DFT results

PET-MAD-S 1.6 (machine-learned potential) predicts that Lu(0001) (P6₃/mmc, No. 194) (8.0 Å thick) has a surface formation energy of 1.26 J m-2. MACE-MPA-0 (machine-learned potential) gives neutral vanadium on the Mo site in MoVS₂Te₂ (P3m1, No. 156) (supercell size: 24 atoms, reference: pure elements) (remark: doubtful: it includes the strain energy of another functional's geometry) a ΔEf of -0.02 eV. PBE predicts that a neutral B vacancy (site 2 of 2) in RuZnB4 (Pmm2) (24-atom cell) has a near-Fermi-level density of states (DOS, window half-width ≈ 0.4 eV) of 0.355 states/eV per atom. PBE+D3 predicts that an ultrathin sheet of AsSbSe₂Te (R3m, No. 160) (layer count 3) (remark: doubtful) has a CBM depth below vacuum of 4.91 eV. PBEsol gives In2Al4N5P (P3m1) an a-axis lattice constant of 3.352 angstrom and a c-axis length of 16.59 angstrom. PBE gives Ru₂CoCuAl₈ (P4/mmm, No. 123) a volume per atom of 16.5 Å³ per atom. PBEsol gives substitutional B on the C site in Nb₅C₂N₃ (P6̄m2, No. 187) (substitution level 1/8) an a-axis lattice constant of 2.978 angstrom, a c-axis length of 14.27 angstrom, an average nearest-neighbor distance at the 6-coordinate dopant site of 2.257 angstrom and a relative change in volume per atom of 0.562 %. optB88-vdW predicts that Ga₅NP₃As(100) (Imm2, No. 44) (5.6 Å thick) has an ionization potential (IP) of 5.12 eV.